Simulation summary

| compound | symmetry | theory | remark | highest phonon wavenumber at q = 0 (without LO–TO splitting) [cm^-1] |
|---|---|---|---|---|
| Li₂MgSnTe₄ | I-4 | WC | without LO-TO splitting | 344 |